At the PET-OMat-S (machine-learned potential) level, TaCdCu (P4/nmm) shows a formation energy of 0.1 eV per atom.

According to DFT-LDA, Sr$_3$TiPbO$_7$ (I4mm) (remark: doubtful: it includes the strain energy of another functional's geometry) has a formation energy of -2.8 eV per atom.

According to SevenNet-0 (machine-learned potential), PdCu15 (P-6m2) has a formation energy of 0.0 eV per atom.

According to optPBE-vdW, TaW$_3$Cu$_2$ (Cmmm) has a formation energy of 0.2 eV per atom.

At the DFT (PBEsol) level, TaW$_4$MoN$_6$ (P-6m2) shows a formation energy of -0.5 eV per atom.

At the r2SCAN meta-GGA level, Ru$_6$CoAu (Pm-3) shows a formation energy of 0.5 eV per atom.

At the PET-OMat-S (machine-learned potential) level, SrCaCo$_4$As$_4$ (I422) (remark: doubtful: it relaxed to a cell whose proportions differ from the given one's by over 8%) shows a formation energy of -0.3 eV per atom.

At the rev-vdW-DF2 level, FeSCl$_7$ (P1) shows a formation energy of -0.6 eV per atom.

According to r²SCAN+D3(BJ), Hf$_6$AlGaP (P-6) has a formation energy of -0.7 eV per atom.

At the HSE06 hybrid DFT level, CsRb$_2$TcO$_4$ (I-42m) (remark: doubtful: the cells may be in different spin or electronic states, so their differences needn't come from the stated change) shows a formation energy of -1.5 eV per atom.

At the DFT-LDA level, Pd$_8$SbP$_2$ (C2/m) (remark: doubtful: it includes the strain energy of another functional's geometry) shows a formation energy of -0.5 eV per atom.

At the DFT (PBEsol) level, Pb$_2$ZrSnO$_6$ (P4mm) shows a formation energy of -2.0 eV per atom.